Calculated properties

- ordered Ga₀.₆₂₅Al₀.₃₇₅As in R3m, #160, R3m chemical order, 12% hetero-pairs: DFT-r2SCAN energy measured from that of the R3m ordering with an unlike-pair fraction of 38% -1.427 meV/atom